DFT results

Pb3CdSSe3 (P1, triclinic), Cd_Pb^{×} (site 1 of 3), 32-atom cell / GGA-PBEsol / calculated largest gap near EF: 0.757 eV / calculated HOMO-LUMO gap: 0.757 eV